Simulation summary

We ran PET-OMat-S (machine-learned potential) on rhombohedral perovskite RbGeI3 and found that its heat of formation is -0.91 eV/atom.

When ordered Sc0.5Ga0.5N (R-3m) is calculated with PBEsol, the heat of formation is -1.13 eV/atom.

When SiZr3O8 (Pmmm) is calculated with PBE0, the calculated band gap is 3.59 eV.

When Hf2Nb (P-3m1) (at 4 GPa) is calculated with PW91, the calculated band gap is 0.00 eV.

We ran GW (G0W0@PBE) on SiC7 (P-43m) (+2% biaxial strain in the (001) plane, other dimensions held) and found that its calculated band gap is 3.41 eV.

When In2GaAlSb4 (Cm) is calculated with SevenNet-0 (machine-learned potential), the B0 is 39 GPa.

We ran rev-vdW-DF2 on Sn3GeO4 (Cm) and found that its heat of formation is -1.29 eV/atom.

When Sr2ZrSnO6 (I4/m) (+0.75% biaxial strain in the (001) plane) is calculated with HSE06@PBE, the calculated minimum direct band gap is 5.975 eV.

We ran r²SCAN on Cs2SiCl2F4 (I4/mmm) (+0.5% biaxial strain in the (110) plane) and found that its cell volume per atom is 22.6 Å3/atom.

We ran PBEsol+D3(BJ) on Na6AsPS4Se4 (P1) and found that its CBM effective mass is 0.50 m₀.

We ran r²SCAN on CaFeV3O10 (P-1) and found that its net magnetization is 0.00 Bohr magnetons per atom.

When VSnTe4 (P2/m) is calculated with LDA, the electronic DOS in a window of about ±0.2 eV centered on the Fermi energy is 0.635 states/eV per atom and the maximum site-projected spin moment is 0.005 μ_B.